When the reactant complex of the gas-phase reaction MoO2Br2 + Si(OH)(NH2)3 → MoO2(OSi(NH2)3)Br + HBr (singlet; second reactant: a molecular model of a silanol on nitride; surface modeled: silicon nitride) is calculated with ωB97M-V//ωB97X-D3(BJ) (remark: not checked against measurements), the H(298 K) − ΣH(free reactants, 298 K) is -89.8 kJ mol⁻¹.

We ran RPBE//rev-vdW-DF2 on the elementary step CH3N(CH)CH2CH(CH3)O* + * → CH3N(C)CH2CH(CH3)O* + H* on Ni(111) and found that its energy barrier for the surface reaction from the adsorbed initial state is 0.16 eV.

When Zn_Si in 4H-CSi (4H polytype, charge 0, spin 1, on the hexagonal site of Si, about Cs symmetry, nucleus: Si with 4 C at 1.87 to 1.90 Å, 3.71 Å from the atom with the most spin, mean of 2 alike) is calculated with DD-PBE0 on HSE06 geometries (remark: rough, as it's sensitive to the k-mesh; the isotropic part lacks core polarization), the ²⁹Si Fermi contact term is 10.9 MHz and the axial component b of the ²⁹Si hyperfine tensor (A∥ = a + 2b) is -1.15 MHz.

When Ti-doped t-Hf0.5Zr0.5O2 (P42/nmc, 6.25% Ti on cation sites) (clamped to the polar phase's (111) plane at +3% biaxial strain, in its own lowest orientation, one quasi-random Hf15Zr15Ti2O64 cell) is calculated with r2SCAN+rVV10 (remark: this method missed its lab check; the tetragonal cell is distorted, and is tetragonal only on average), the total energy difference with respect to the Pca2_1 ferroelectric film is -3.3 meV per formula unit.

We ran rev-vdW-DF2 on CH2C adsorbed on Si-terminated Mo5Si3(110) and found that its q_ads (Bader) is -1.64 e, its ΔWF on adsorption, 1.01 nm² per adsorbate is -0.19 eV and its highest harmonic vibrational frequency of the adsorbate is 3085 cm^-1.

We ran transition-state theory on HSE06-D3(BJ)//r2SCAN+rVV10 on the reaction O-H* + SiH2I2 → O-SiH2I* + HI (first ligand exchange) on α-cristobalite SiO2(101) with 4.9 Q3 silanols (single Si-OH) per nm² (1.63 nm² cell) (remark: r2SCAN+rVV10 missed its lab check on barriers) and found that its log10 of the rate constant in s⁻¹ from the adsorbed state at 300 °C is 5.4 and its log10 of the rate constant in s⁻¹ from the adsorbed state at 400 °C is 6.4.

When the (Va_Ga + Ge_Ga) complex in hexagonal GaN (charge 0, spin 1, about C1 symmetry, nucleus: N with 3 Ga at 1.92 to 1.93 Å, with the most spin) is calculated with r2SCAN on HSE06 geometries, the ¹⁴N nuclear quadrupole coupling constant is 3.70 MHz and the Voronoi spin population of the atom is 0.792 electrons.

When Ruddlesden-Popper Ba3Ti2O7 ((001) film at +2% biaxial strain, space group Fmm2, the ideal Ruddlesden-Popper cell's axes a ≤ b) is calculated with PBEsol (remark: the same calculation in PBEsol on the r2SCAN+rVV10 structure missed its lab check), the ε_∞ along a is 5.19, the ε^∞_bb is 5.19 and the ε_∞ (E ∥ c) is 5.34.

We ran rev-vdW-DF2 on MoI2 adsorbed on Mo(321) (remark: some starts fell apart, so it may be short-lived) and found that its q_ads (Bader) is -0.76 e, its ΔWF on adsorption, 1.11 nm² per adsorbate is -0.15 eV and its highest harmonic vibrational frequency of the adsorbate is 215 cm^-1.

When aqueous [Sn(NH2OH)(H2O)5]²⁺ (distorted pentagonal pyramidal, singlet, ligand bound by 1 O on N, protonated at amine N; ligand, in any protonation state: hydroxylamine) is calculated with B3LYP-D4/C-PCM with no outer waters, the O–H bond length for the most positively charged H is 0.972 Å, the ZPVE is 427.3 kJ mol⁻¹ and the coordination number of tin is 6.

When Cl atom loss from gas-phase SbOCl3⁻ to give SbOCl2⁻ is calculated with ωB97M-V//ωB97X-D3(BJ) (remark: not checked against measurements), the D(0 K) is 1.62 eV.

When the Ge + Tl system (two neutral atoms in free space) (lowest electronic state found, spin-unrestricted) is calculated with scalar-relativistic r2SCAN, the N_α − N_β at R = 0.4 Å is 1, the N_α − N_β at R = 0.45 Å is 1, the N_α − N_β at R = 0.5 Å is 1, the N_α − N_β at R = 0.6 Å is 1, the N_α − N_β at R = 0.7 Å is 1 and the N_α − N_β at R = 0.8 Å is 1.